Calculated properties

PdV₂S₂Se₄ (C2/m, #12)
functional: r2SCAN+SOC
density of states N(E) averaged over approximately EF ± 0.2 eV: 0.262 states/eV per atom

Sc₃InGa₂N₆ (Pm, #6), phosphorus on the nitrogen site (next to 3 Ga and 3 Sc), 1-in-12 replacement
functional: HSE06
theoretical maximum bandgap in the neighbourhood of the Fermi energy: 1.602 eV
theoretical ε(lowest unoccupied) − ε(highest occupied): 1.602 eV